the reaction CH3CH2I* → C2H5* + I* on Mo(110) precovered with 2.3 acac per nm², 1.75 nm² cell, acac: acetylacetonate
functional: optB88-vdW//rev-vdW-DF2
remark: the same calculation in rev-vdW-DF2 missed its lab check on clean surfaces' barriers; the layer has a lower arrangement that the search missed; the clean surface's cell may differ in width
energy of the transition state less that on the clean surface, both relative to the gas: 0.78 eV

the reaction HCHO* → HCO* + H* on Ru(0001) precovered with 1.9 (EtCp) per nm², 1.59 nm² cell
functional: rev-vdW-DF2
remark: this method missed its lab check on clean surfaces' barriers; the clean surface's cell may differ in width
energy of the transition state less that on the clean surface, both relative to the gas: -0.02 eV